We ran PW91 on a (112̄0)-oriented surface of Pb₃SSeTe in P3m1 (4.3 Å thick layer) and found that its ionization potential is 4.82 eV. We ran r2SCAN on a (112̄0)-oriented surface of ordered In₀.₅Ga₀.₅As₀.₇₅Sb₀.₂₅ in R3m (8.5 Å thick layer) and found that its ionization potential is 5.07 eV. When a (112̄0)-oriented surface of BaHfO₂ in R3m (5.5 Å thick layer) is calculated with PBE, the ionization potential is 2.24 eV. When a (100)-oriented surface of KAuS in Cmcm (9.4 Å thick layer) is calculated with r2SCAN, the ionization potential is 4.40 eV.